Simulation summary

With transition-state theory on optB88-vdW//r2SCAN+rVV10, we obtain for the reaction TiCl4 → TiCl3* + Cl* on pristine TiN(100) (in-plane cell area 1.16 nm², pressure of the gas 10 Pa) (remark: r2SCAN+rVV10 missed its lab check on sticking probabilities; a structure isn't fully relaxed; the path was followed in a higher electronic state) an Arrhenius activation energy of the surface reaction starting from the adsorbed state at 250 °C of 1.20 eV, a log10[k(250 °C)/s⁻¹] for the adsorbed precursor state reacting of 1.9, a decadic logarithm of the reverse reaction rate constant, k in s⁻¹, at 250 °C of 10.6 and a log₁₀ of the forward reaction rate per surface site (s⁻¹) at 250 °C, back reaction ignored of 1.8.
With transition-state theory on optB88-vdW//r2SCAN+rVV10, we obtain for the reaction O-H* + Si2Cl6 → O-Si(SiCl3)Cl2* + HCl on methylated a-SiO2 representing SiOCH, with surface densities of 2.8 nm⁻² for Si-CH3 and 1.4 nm⁻² for OH (in-plane cell area 1.45 nm², pressure of the gas 10 Pa) (remark: r2SCAN+rVV10 missed its lab check on sticking probabilities; one patch of a glass that a learned potential made; the slab may have a lower form) an Arrhenius activation energy of the surface reaction starting from the adsorbed state at 250 °C of 0.83 eV, a log10[k(250 °C)/s⁻¹] for the adsorbed precursor state reacting of 2.9, a decadic logarithm of the reverse reaction rate constant, k in s⁻¹, at 250 °C of 0.3 and a log10 of the reactive sticking coefficient at 250 °C of -7.8.
Calculations on the reaction [C4H7O]* + HfCl4 → Cl* + [C4H7O]HfCl3* at a full inhibitor layer of butanal (bound by butanal → C4H7O* + ½ H2; 5.9 per nm²), less one molecule per cell, on clean Mo(110) (in-plane cell area 1.54 nm², pressure of the gas 10 Pa) with transition-state theory on rev-vdW-DF2//r2SCAN+rVV10 (remark: not checked against measurements; an inhibitor lifts off the surface, over an unknown barrier; an unconfirmed saddle; includes a rearrangement of the surface; the top may be a constrained point on the way into the layer; with estimated vibrations) yield an Arrhenius activation energy of the surface reaction starting from the adsorbed state at 250 °C of 0.68 eV, a log10[k(250 °C)/s⁻¹] for the adsorbed precursor state reacting of 6.0, a decadic logarithm of the reverse reaction rate constant, k in s⁻¹, at 250 °C of 6.3 and a log₁₀ of the forward reaction rate per surface site (s⁻¹) at 250 °C, back reaction ignored of -4.4.
With transition-state theory on ωB97M-V//r2SCAN+rVV10, we obtain for the reaction O-H* + RuCp2 → O-Ru(C5H5)* + CpH (RuCp2 = bis(cyclopentadienyl)ruthenium) on amorphous Ta2O5 film surface with an areal OH density of 4.7/nm² (in-plane cell area 1.27 nm², pressure of the gas 10 Pa) (remark: r2SCAN+rVV10 missed its lab check on sticking probabilities; one patch of a glass that a learned potential made; the slab has a lower form) an Arrhenius activation energy of the surface reaction starting from the adsorbed state at 250 °C of 1.57 eV, a log10[k(250 °C)/s⁻¹] for the adsorbed precursor state reacting of -3.0, a decadic logarithm of the reverse reaction rate constant, k in s⁻¹, at 250 °C of 9.3 and a log10 of the reactive sticking coefficient at 250 °C of -11.9.
Calculations on the reaction O-H* + MoCl5 → O-MoCl4* + HCl at a full inhibitor layer of acetic acid (bound by AcOH + OH* → C2H3O2* + H2O; 4.1 per nm²), less one molecule per cell, on amorphous TiO2 film surface with an areal OH density of 4.1/nm² (in-plane cell area 1.46 nm², pressure of the gas 10 Pa) with transition-state theory on rev-vdW-DF2//r2SCAN+rVV10 (remark: not checked against measurements; from a constrained structure, not a true saddle; one patch of a glass that a learned potential made; with estimated vibrations) yield an Arrhenius activation energy of the surface reaction starting from the adsorbed state at 400 °C of 0.23 eV, a log10[k(400 °C)/s⁻¹] for the adsorbed precursor state reacting of 11.5 and a log10 of the reactive sticking coefficient at 400 °C of -0.3.
With transition-state theory on rev-vdW-DF2//r2SCAN+rVV10, we obtain for the reaction MoOF5* + H2 → MoHOF4* + HF on amorphous Al2O3 with 7.2 OH per nm², carrying the product of MoF6 → MoF5* + F* (with one of the surface's O pulled off it and onto the Mo in the product's settled form, so that the unit has no bond to the surface) (1.11 nm² cell, gas at 10 Pa) (remark: not checked against measurements; one patch of a glass that a learned potential made; the precursor's own reaction is doubtful; the slab has a lower form) an Arrhenius activation energy of the surface reaction starting from the adsorbed state at 250 °C of 1.62 eV, a log10[k(250 °C)/s⁻¹] for the adsorbed precursor state reacting of -4.7, a decadic logarithm of the reverse reaction rate constant, k in s⁻¹, at 250 °C of 4.5, a −kB d ln k_des/d(1/T) of the gaseous product at 250 °C of 0.49 eV, a log10 of the rate coefficient for desorption of the gaseous product in s⁻¹ at 250 °C of 11.0 and a log10 of the reactive sticking coefficient at 250 °C of -18.3.
Calculations on the reaction SiH2(NEt2)2 → SiH(NEt2)2* + H* (SiH2(NEt2)2 = bis(diethylamino)silane) on bare W(110) (1.13 nm² cell, gas at 10 Pa) with transition-state theory on rev-vdW-DF2//r2SCAN+rVV10 (remark: this method missed its lab check on sticking probabilities; crowded by its periodic images) yield an Arrhenius activation energy of the surface reaction starting from the adsorbed state at 250 °C of 0.07 eV and a log10[k(250 °C)/s⁻¹] for the adsorbed precursor state reacting of 12.7.
With transition-state theory on r2SCAN+rVV10, we obtain for the reaction N-H* + HfCp(NMe2)3 → N-Hf(C5H5)(NMe2)2* + HNMe2 (HfCp(NMe2)3 = (cyclopentadienyl)tris(dimethylamido)hafnium) on non-crystalline Si3N4 with areal densities of 4.3 F and 4.3 NH per square nanometre (in-plane cell area 1.16 nm², pressure of the gas 10 Pa) (remark: this method missed its lab check on sticking probabilities; crowded by its periodic images; its edge-sharing tetrahedra may be unusually reactive; one patch of a glass that a learned potential made; other bonds change too; the adsorbed molecule has a nearly broken bond; the slab has a lower form) an Arrhenius activation energy of the surface reaction starting from the adsorbed state at 250 °C of 0.59 eV, a log₁₀ of the Arrhenius prefactor for the surface reaction starting from the adsorbed state, in s⁻¹, at 250 °C of 12.5 and a log10[k(250 °C)/s⁻¹] for the adsorbed precursor state reacting of 6.8.
Calculations on the reaction [C5H13O2Si]* + Hf(NEtMe)4 → NEtMe* + [C5H13O2Si]Hf(NEtMe)3* (Hf(NEtMe)4 = tetrakis(ethylmethylamido)hafnium) at a full inhibitor layer of trimethoxy(propyl)silane (bound by Si(nPr)(OMe)3 + H* → SiC5H13O2* + CH4O; 2.5 per nm²) on amorphous HfO2 film surface with an areal OH density of 6.7/nm² (in-plane cell area 1.19 nm², pressure of the gas 10 Pa) with transition-state theory on r2SCAN+rVV10 (remark: not checked against measurements; from a constrained structure, not a true saddle; one patch of a glass that a learned potential made; with estimated vibrations) yield an Arrhenius activation energy of the surface reaction starting from the adsorbed state at 250 °C of 2.37 eV, a log₁₀ of the Arrhenius prefactor for the surface reaction starting from the adsorbed state, in s⁻¹, at 250 °C of 9.4, a log10[k(250 °C)/s⁻¹] for the adsorbed precursor state reacting of -13.5 and a log10 of the reactive sticking coefficient at 250 °C of -27.8.
Calculations on the reaction Hf(OtBu)4 → C16H35HfO4* + H* (by C-H scission; Hf(OtBu)4 = tetrakis(tert-butoxo)hafnium) at a full inhibitor layer of ethanol (bound by EtOH → C2H5O* + ½ H2; 5.7 per nm²), less one molecule per cell, on clean Ru(0001) (in-plane cell area 1.57 nm², pressure of the gas 10 Pa) with transition-state theory on r2SCAN+rVV10 (remark: not checked against measurements; an unconfirmed saddle; the inhibitors move aside, over an unknown barrier; with estimated vibrations) yield an Arrhenius activation energy of the surface reaction starting from the adsorbed state at 250 °C of 0.76 eV, a log₁₀ of the Arrhenius prefactor for the surface reaction starting from the adsorbed state, in s⁻¹, at 250 °C of 11.4, a log10[k(250 °C)/s⁻¹] for the adsorbed precursor state reacting of 4.0, a decadic logarithm of the reverse reaction rate constant, k in s⁻¹, at 250 °C of 6.9 and a log10 of the reactive sticking coefficient at 250 °C of -9.2.
With transition-state theory on ωB97M-V//r2SCAN+rVV10, we obtain for the reaction Ru(tmm)(CO)3 → Ru(tmm)(CO)2* + CO (Ru(tmm)(CO)3 = tricarbonyl(trimethylenemethane)ruthenium) at a full inhibitor layer of trimethoxy(propyl)silane (bound by Si(nPr)(OMe)3 + H* → SiC5H13O2* + CH4O; 2.3 per nm²), less one molecule per cell, on hydroxylated m-ZrO2(-111) with 4.5 bridging OH/nm² (in-plane cell area 1.33 nm², pressure of the gas 10 Pa) (remark: not checked against measurements; with estimated vibrations) an Arrhenius activation energy of the surface reaction starting from the adsorbed state at 250 °C of 1.80 eV, a log10[k(250 °C)/s⁻¹] for the adsorbed precursor state reacting of -4.2 and a log10 of the reactive sticking coefficient at 250 °C of -10.2.
With transition-state theory on r2SCAN+rVV10, we obtain for the reaction BuSH → SBu* + H* (by S-H scission; BuSH = butanethiol) on clean Cu(110) (in-plane cell area 1.08 nm², pressure of the gas 10 Pa) (remark: this method missed its lab check on sticking probabilities) an Arrhenius activation energy of the surface reaction starting from the adsorbed state at 250 °C of 0.19 eV, a log₁₀ of the Arrhenius prefactor for the surface reaction starting from the adsorbed state, in s⁻¹, at 250 °C of 13.0, a log10[k(250 °C)/s⁻¹] for the adsorbed precursor state reacting of 11.2, a decadic logarithm of the reverse reaction rate constant, k in s⁻¹, at 250 °C of 2.3 and a log10 of the reactive sticking coefficient at 250 °C of 0.0.
Calculations on the reaction HfI4 → HfI3* + I* (with one of the surface's OH pulled off it and onto the Hf in the product's settled form) on Cu2O(100) model of the Cu native oxide, with 5.6 bridging OH sites per nm² (in-plane cell area 1.43 nm², pressure of the gas 10 Pa) with transition-state theory on optB88-vdW//r2SCAN+rVV10 (remark: r2SCAN+rVV10 missed its lab check on sticking probabilities; a lower path may exist; includes a rearrangement of the surface; the saddle covers only part of the step) yield an Arrhenius activation energy of the surface reaction starting from the adsorbed state at 250 °C of 0.46 eV and a log10[k(250 °C)/s⁻¹] for the adsorbed precursor state reacting of 8.0.
With transition-state theory on rev-vdW-DF2//r2SCAN+rVV10, we obtain for the reaction Ru(EtCp)2 → C14H17Ru* + H* (by C-H scission; Ru(EtCp)2 = bis(ethylcyclopentadienyl)ruthenium) at a full inhibitor layer of acetylacetone (enol) (bound by Hacac → C5H7O2* + ½ H2; 2.7 per nm²) on clean Co(0001) (in-plane cell area 1.47 nm², pressure of the gas 10 Pa) (remark: not checked against measurements; the inhibitors move aside, over an unknown barrier; with estimated vibrations) an Arrhenius activation energy of the surface reaction starting from the adsorbed state at 250 °C of 2.49 eV, a log10[k(250 °C)/s⁻¹] for the adsorbed precursor state reacting of -10.9, a decadic logarithm of the reverse reaction rate constant, k in s⁻¹, at 250 °C of 0.5 and a log10 of the reactive sticking coefficient at 250 °C of -23.9.